DFT results

r²SCAN+rVV10 predicts that interstitial Ru inside the layer in free-standing monolayer 2H-WS2 (remark: its charges may be different centres) has an equilibrium charge state at midgap of 0.00 e.